Calculated properties

Calculations on a single H substituting for one O in amorphous In–Ge oxide of composition In:Ge = 5:1 (charge 0, H coordinated by 2 In (1.82 Å, 2.41 Å), nearest-neighbour O of H at 2.67 Å) with DFT-r2SCAN (remark: a learned potential made the glass) yield a net Bader charge of H of -0.44 e.